DFT results

| crystal | theory | result |
|---|---|---|
| Ta2Si (112)/cubic CdSe (111)A | r2SCAN+rVV10 | shortest distance across 2.51 Å; interface dipole -0.316 eV |
| Ag (110)/Ag2BaSnS4 (100) | r2SCAN+rVV10 | shortest distance across 2.44 Å; interface dipole -0.758 eV |
| SrAg5 (0001)/AlGa3N4 (010) [wurtzite (11-20)] | r2SCAN+rVV10 | shortest distance across 2.25 Å; interface dipole -0.561 eV |
| Pd (100)/BaS (100) | r2SCAN+rVV10 | shortest distance across 2.52 Å; interface dipole 2.47 eV |
| Imm2 Cu2SnTe3(010) on P41212 TeO2(101) | r2SCAN+rVV10 | shortest distance across 1.99 Å; interface dipole 0.138 eV |
| NiAl (111)/SrGa2Te4 (010) | r2SCAN+rVV10 | shortest distance across 2.56 Å; interface dipole 1.17 eV |
| PrH2 (111)/TiO2 (101) [I41/amd] | r2SCAN+rVV10 | shortest distance across 2.05 Å; interface dipole -2.03 eV |
| Pt (100)/NaAlF4 (010) | r2SCAN+rVV10 | shortest distance across 2.85 Å; interface dipole 0.874 eV |
| LaCu2 (10-10)/MgTe (10-10) | r2SCAN+rVV10 | shortest distance across 2.58 Å; interface dipole -0.567 eV |
| rhombohedral LaAlO3 (01-12)/MgSe (100) | r2SCAN+rVV10 | shortest distance across 1.96 Å |
| TiN (100)/MgGeO3 (110) | r2SCAN+rVV10 | shortest distance across 2.08 Å; interface dipole -0.872 eV |
| CoSb3 (110)/cubic C (110), fit 2 | r2SCAN+rVV10 | shortest distance across 2.02 Å |
| P4/mbm Nb3B2(100) on P21/c La2SiO5(100), fit 2 | r2SCAN+rVV10 | shortest distance across 2.11 Å; interface dipole 2.17 eV |
| Ag3Sn (100)/CaCN2 (01-12) | r2SCAN+rVV10 | shortest distance across 2.44 Å; interface dipole 1.17 eV |
| V (111)/SrMg2N2 (0001) | r2SCAN+rVV10 | shortest distance across 1.91 Å; interface dipole 1.89 eV |
| WN (0001)/AlGa3N4 (010) [wurtzite (11-20)] | r2SCAN+rVV10 | shortest distance across 1.83 Å; interface dipole 1.95 eV |